GGA-PBEsol run on U2PN2 (P-3m1), (10-11) surface plane, d_slab = 8.7 Å finished: work function Φ = 2.23 eV
HSE06 run on Si2C (I4_1/amd), (110) surface plane, d_slab = 4.6 Å finished: CBM depth below vacuum = 5.10 eV
r²SCAN+rVV10 run on HfV2O7 (Pa-3), Sb substituting for Hf, 1 in 4 finished: calculated largest eigenvalue gap in the neighborhood of the Fermi level = 2.730 eV, calculated E_gap (HOMO-LUMO) = 0.000 eV
HSE06 run on BiIn2Te (Cmcm), (001) surface plane, d_slab = 12.4 Å finished: VBM depth below vacuum = 4.25 eV